Crystal & Space group & Case & Method & Remark & Result \\
\hline
orthorhombic BaAu$_3$Ga$_2$ & Pnma & - & r2SCAN & - & bulk modulus B 74 GPa \\
monoclinic BaB$_2$Se$_6$ & C2/m & - & G₀W₀@r2SCAN (with r2SCAN's spin-orbit coupling added) & - & minimum vertical band gap from one-shot GW with spin-orbit coupling 2.47 eV; theoretical minimum direct gap minus fundamental gap from G0W0 with spin-orbit coupling 0.00 eV \\
tetragonal Rb$_2$CdSiTe$_4$ & I$\bar{4}$2m & - & the study of doping limits (r2SCAN+rVV10, against HSE06's band edges) & - & depth of the n-type pinning level below the bottom of the conduction band 0.26 eV; p-type doping limit relative to the valence band maximum 0.13 eV; max(n-type doping limit below CBM, p-type doping limit above VBM) 0.26 eV \\
triclinic TmSbO$_4$ & P$\bar{1}$ & - & HSE06 & 4f levels left out & theoretical band gap 4.33 eV \\
tetragonal VRh$_4$Pt$_4$ & I4/mmm & - & r2SCAN & - & enthalpy of formation -0.31 eV atom⁻¹ \\
chalcopyrite ZnGeSb$_2$ & - & (101) slab & r2SCAN & about 0.4 eV more on a face of like energy & ionisation potential from a semi-local functional 4.25 eV; χ (semilocal DFT) 3.93 eV \\
triclinic AsTeS$_2$ & P1 & - & r2SCAN & - & average volume per atom 33.3 Å3/atom \\
rhombohedral Fe$_6$Co & R$\bar{3}$m & - & r2SCAN & - & bulk modulus B 187 GPa \\